Calculated properties

LaAlO3 perovskite ((001) film at +2% biaxial strain, space group Imma, pseudocubic axes a ≤ b, single domain at 0 K and fixed strain) was studied in DFT-LDA (remark: not checked against measurements), where its permittivity between fields of ±1 MV/cm (normal to the film) equals 23.6, its polarization induced by 1 MV/cm (normal to the film) equals 2.00 μC/cm² and its energy density stored at 1 MV/cm (normal to the film) equals 1.00 J/cm³. Within r2SCAN+rVV10, Zn/1H-WS2 free-standing monolayer with one S2 double vacancy, both S atoms of a column removed (one Zn atom) (at the site where it adsorbs) (remark: this method missed its lab check) is found to have a distance from the sheet's mid-plane of 3.76 Å. The band of the rock of NH2 bonded to Si (3 modes per cell) at the reacting site after the step N-H* + Hf(MeCp)2Me(OMe) → N-Hf(MeCp)2(OMe)* + CH4 on β-Si3N4(0001) (NH2: 6.0 nm⁻², NH: 6.0 nm⁻²) (simulation cell of 1.5 nm²) was studied in r2SCAN+rVV10 (remark: such values missed their lab check in r2SCAN+rVV10; the product may have lower forms), where its harmonic wavenumber (intensity-weighted mean) equals 898 cm-1 and its harmonic wavenumber with D in place of H equals 682 cm-1. Within B2GP-PLYP-D3(BJ)//ωB97X-D3(BJ), the gas-phase dissociative ionization e⁻ + NOI → NI + O⁺ + 2 e⁻ (remark: not checked against measurements) is found to have a thermochemical threshold energy at 0 K of 19.06 eV. Within HSE06 on r2SCAN+rVV10 geometries, a 5-layer stack of WSe2 in AbA BcB CaC AcA BaB stacking (stacking sequence read from the bottom up, capital letters denote anions) (remark: not checked against measurements) is found to have a conduction band minimum relative to the vacuum above (at 0.53 of the way from Γ to K) of -3.582 eV, a share of the conduction band minimum on layer 1 from the bottom of 15 %, a share of the conduction band minimum on layer 2 from the bottom of 28 %, a share of the conduction band minimum on layer 3 from the bottom of 29 %, a share of the conduction band minimum on layer 4 from the bottom of 20 % and a share of the conduction band minimum on layer 5 from the bottom of 8 %. Tetrakis(dimethylamido)hafnium adsorbed on a full inhibitor layer of benzenethiol (bound by PhSH → C6H5* + S* + ½ H2; 1.9 per nm²), less one molecule per cell, on bare Ru(0001) (1.57 nm² cell, gas at 10 Pa) was studied in transition-state theory on optB88-vdW//r2SCAN+rVV10 (remark: not checked against measurements; with estimated vibrations), where its log10 of the equilibrium fractional coverage by the intact molecule, ignoring reactions (250 °C) equals -4.1. A Zn atom (neighbours O at 1.94, 2.00 and 2.09 Å; H at 1.54 Å; nearest metal Ga at 3.03 Å; 1.54 Å from the defect) at interstitial H (charge -1; as H on metal; nearest metals Zn at 1.5 Å, Ga at 2.1 Å, In at 2.6 Å, In at 3.2 Å and Ga at 3.5 Å) in amorphous In-Ga-Zn oxide (In:Ga:Zn = 2:1:1) was studied in r²SCAN (remark: not checked against measurements; a learned potential made the glass; usually not the lowest form at this charge; without the cell's charged background, about 0.2 eV higher per unit of positive charge; with the core hole its sign may differ), where its initial-state Zn 1s binding-energy shift (relative to its element's mean in the defect-free film) equals 0.46 eV and its initial-state Zn 1s binding-energy shift (relative to the same atom without the defect) equals 0.23 eV. N_Ti in Al3Ti(110) (Al-terminated, site depth 1.3 Å) (N moves off-site on relaxation) was studied in RPBE on rescaled rev-vdW-DF2 geometries (remark: the same calculation in rev-vdW-DF2 missed its lab check on pure metals; metastable, as a structure with a displaced host atom lies lower), where its substitution energy (N taken from gaseous NH3 minus 3/2 H2, Ti returned to solid Ti) equals 2.73 eV and its segregation energy (from the like site 4.0 Å deep, negative if this site is favored) equals 0.12 eV. Within transition-state theory on HSE06-D3(BJ)//r2SCAN+rVV10, the reaction [C2H2N3]* + HfCp(NMe2)3 → NMe2* + [C2H2N3]Hf(C5H5)(NMe2)2 (HfCp(NMe2)3 = (cyclopentadienyl)tris(dimethylamido)hafnium) at a full inhibitor layer of 1,2,4-triazole (bound by triazole + OH* → C2H2N3* + H2O; 3.4 per nm²), less one molecule per cell, on amorphous SiO2 with 4.1 OH/nm² (1.45 nm² slab cell, gas phase at 10 Pa) (remark: not checked against measurements; a higher saddle may lie on the way; an unconfirmed saddle; one patch of a glass that a learned potential made; the slab has a lower form; with estimated vibrations) is found to have a log10 of the rate constant of the reaction from the adsorbed state in s⁻¹ (250 °C) of 4.2. Within PBEsol (partly with r2SCAN force constants) + T-matrix and Boltzmann transport, H on As's site in zinc-blende InAs in F-43m (charge +2, H relaxed off the site, like an interstitial beside a vacancy, no free-carrier scattering, 1e20 defects/cm³) (remark: the same calculation in r2SCAN missed its lab check on dopants that give free carriers; the defect's scattering is probably a little low; the host's gap nearly or wholly closes in this functional) is found to have a lattice thermal conductivity at 300 K (with only the defect's force-constant change) of 7.09 W/(m K). A surface O atom (bonded to H and 3 Mg, and to Hf of the adsorbate; 0.2 Å above the adsorbate-free surface's top heavy atom; one of 2 alike) beside the adsorbed product of the step O-H* + Hf(NMe2)4 → O-Hf(NMe2)3* + HNMe2 on MgO with a hydroxylated (111) face carrying bridging OH at an areal density of 13.1 nm⁻² (adsorbed at an areal density of 1.09/nm²) was studied in HSE06 ΔSCF on r2SCAN+rVV10 geometries (remark: its lab check passed, but had no case like this; the product may have lower forms), where its core-level O 1s binding energy (from the vacuum level of the adsorbate-free surface, calibrated to one measured line) equals 534.30 eV and its core-level O 1s binding-energy shift (relative to the substrate's own line) equals 2.21 eV. AlN in the flat-layer P6_3/mmc-type hexagonal structure (planarity imposed), with Mg on 16.7% and Ta on 8.33% of cation sites (zero pressure, one Al36Mg8Ta4N48 SQS) was studied in r²SCAN (remark: not checked against measurements), where its lattice constant a equals 3.373 Å and its lattice constant c equals 4.191 Å. Au2Ba in No. 191 (crystal structure from r2SCAN) was studied in r²SCAN, where its mean Fermi velocity equals 8.66 ×10⁵ m/s. A phosphorus atom occupying a beryllium lattice site (P_{Be}) in wurtzite beryllium oxide in No. 186 was studied in r²SCAN, where its Bader charge of the P atom (defect charge +3) equals 3.90 e, its Bader charge of the P atom (defect charge +1) equals 2.29 e, its Bader charge of the P atom (defect charge 0) equals 1.32 e, its Bader charge of the P atom (defect charge -1) equals 0.56 e, its Bader charge of the P atom (defect charge -2) equals -0.10 e and its Bader charge of the P atom (defect charge -3) equals -0.79 e. The reaction Si-O + NH3 → Si-NH2 + H-O of one molecule with one Si-O bond in amorphous organosilica (SiCOH) with a quarter of its siloxane linkages replaced by Si-CH2-Si (represented by Si32C16O48H32) (attack on Si bonded to 4 O, cleaving one typical 1.62 Å bond to O that bridges 2 Si at 144°) was studied in r2SCAN on r2SCAN+rVV10 geometries (remark: the same calculation in r2SCAN+rVV10 missed its lab check on reaction energies; the glass is a bond-switching model), where its reaction energy (from the free gas and the empty glass, negative if favourable) equals 1.37 eV. the CH3CHF⁻ + F dissociation channel of electron attachment to an isolated CH3CHF2 molecule (parent molecule: 1,1-difluoroethane) was studied in r2SCAN-D4//ωB97X-D3(BJ) (remark: not checked against measurements), where its thermochemical threshold energy at 0 K equals 5.14 eV. The reaction Ru(chd)(CO)3 → Ru(chd)(CO)2* + CO* (Ru(chd)(CO)3 = tricarbonyl(1,3-cyclohexadiene)ruthenium) on pristine W(110) (supercell area of 1.13 nm²) was studied in r2SCAN+rVV10, where its Bader charge of the reacting Ru atom at the transition state equals 0.54 e and its Bader charge of the reacting C atom at the transition state equals 0.09 e. Within ωB97M-V//ωB97X-D3(BJ), gaseous RuF(CO)3 (name: tricarbonylfluororuthenium) (remark: not checked against measurements) is found to have a vertical ionization energy of 9.16 eV, an adiabatic ionization energy of 8.07 eV, a vertical electron affinity of 2.15 eV and an anion vertical detachment energy of 3.36 eV. Within r2SCAN+rVV10, a shorted MIM capacitor with a wurtzite Al0.67Sc0.33N(0001) dielectric and Pt(111) electrodes (8 cation planes thick, ordered alloy with zigzag chains of the rarer cation, at -2% biaxial strain, fcc Pt strained to fit the film, abrupt single-domain model) (remark: not checked against measurements) is found to have an out-of-plane electric field in the film (negative if it opposes the polarization) of 2.3 MV/cm. Cu_Ni in NiSi2(111) (Si-terminated, site depth 3.8 Å) was studied in RPBE on rescaled rev-vdW-DF2 geometries (remark: the same calculation in rev-vdW-DF2 missed its lab check on pure metals), where its substitution energy (Cu taken from solid Cu, Ni returned to ferromagnetic solid Ni) equals 1.81 eV. Within r2SCAN+rVV10, a free-standing (-101) slab of monoclinic (P21/c) HfO2 with 8 cation layers (2×1 surface cell, no adsorbates) (remark: not checked against measurements) is found to have an effective coordination number in cation layer 1 (counted from the surface, mean of both faces) of 5.0, an effective coordination number in cation layer 2 (counted from the surface, mean of both faces) of 6.8, an effective coordination number in cation layer 3 (counted from the surface, mean of both faces) of 6.7 and an effective coordination number in cation layer 4 (counted from the surface, mean of both faces) of 6.8. Within r²SCAN, an O atom (bonded to 1 Ga and 2 Zn; 3.02 Å from the defect) at an O vacancy holding one H (charge +1; as H on metal; the missing O was bonded to 1 Ga and 2 Zn; nearest metals Ga at 1.9 Å, Zn at 2.0 Å, Zn at 2.3 Å, In at 3.0 Å and Ga at 3.4 Å) in amorphous 5:1:3 indium-gallium-zinc oxide (remark: such values missed their lab check; a learned potential made the glass) is found to have a quadrupole coupling C_Q of ¹⁷O of 5.45 MHz and a field-gradient asymmetry η of 0.40. A tantalum atom occupying an yttrium lattice site (Ta_{Y}) in YAG (YAG) was studied in DD-RSH-CAM, where its highest stable charge equals 2 e. Within harmonic transition-state theory on rev-vdW-DF2, the reaction SiBr3CH3* → SiBr2CH3* + Br* on Si-terminated NbSi2(10-12) (remark: this method missed its lab check on barriers; the surface itself rearranges) is found to have a log10 of the forward rate constant in s⁻¹ (200 °C) of 8.7, a log10 of the forward rate constant in s⁻¹ (300 °C) of 9.4, a log10 of the forward rate constant in s⁻¹ (400 °C) of 9.9, a log10 of the backward rate constant in s⁻¹ (300 °C, per site at unit coverages) of -2.0 and a log10 of the reaction probability per collision from the gas (300 °C) of -3.7.